DFT results

Calculations on a regular As-As bond with added F near the interface of Al2O3 on As-terminated In0.5Ga0.5As(001) (1.2 Å deep in In0.5Ga0.5As, interface 1, top As-terminated In0.5Ga0.5As(001)/Al2O3 interface) with HSE06 (remark: one site in one model; the passivant doesn't stay bonded at the defect; includes a wider rearrangement of the stack; not checked against measurements) yield a binding energy (positive if bound) relative to interstitial F 8.6 Å into the In0.5Ga0.5As (Fermi level at the VBM of In0.5Ga0.5As) of 2.11 eV, a binding energy (positive if bound) relative to interstitial F 8.6 Å into the In0.5Ga0.5As (Fermi level at mid-gap of In0.5Ga0.5As) of 2.24 eV and a binding energy (positive if bound) relative to interstitial F 8.6 Å into the In0.5Ga0.5As (Fermi level at the CBM of In0.5Ga0.5As) of 2.24 eV.